Calculated properties

[DFT (r2SCAN)] PbCdSn2Se4 (space group I4/mmm), on the lattice of PbCdSn2S4: mean density of states in a window of roughly ±0.2 eV centred on EF = 0.062 states/eV per atom